Calculated properties

Formula; System; Method; Remark; Result
N dangling bond (backed by two Si) with S in place of the N near the interface of Si2N2O on Si(001); a-Si2N2O side of interface 2, d = 3.2 Å; r2SCAN; "one site in one model; not checked against measurements"; passivation reaction energy (negative if exothermic) exchanging atoms with orthorhombic S8 and N2 molecules (Fermi level at mid-gap of Si) -0.77 eV
an N dangling bond (backed by two Si and one Ga) with S in place of the N near the interface of Si3N4 on the polar faces of GaN; 1.3 Å into the amorphous Si3N4 from interface 1, the Ga face, (0001), of GaN against Si3N4; r2SCAN; "one site in one model; not checked against measurements"; passivation reaction energy (negative if exothermic) exchanging atoms with orthorhombic S8 and N2 molecules (Fermi level at mid-gap of GaN) -0.42 eV